{"compound": "Ta3V3SiGe2", "space_group": "P-62m", "method": "r2SCAN", "density of states within about 0.4 eV of the Fermi energy [states/eV per atom]": 0.392, "spin polarization near the Fermi level [%]": -19.49, "modulus of rigidity (Hill average) [GPa]": 114.3, "Young's modulus (Voigt–Reuss–Hill average) [GPa]": 287.7, "c11 [GPa]": 342.6, "c12 [GPa]": 123.9}
{"compound": "orthorhombic PtSi", "space_group": "Pnma", "system": "Rh substituting for Pt, 12.5% Rh", "method": "r2SCAN", "density of states within about 0.4 eV of the Fermi energy [states/eV per atom]": 0.217}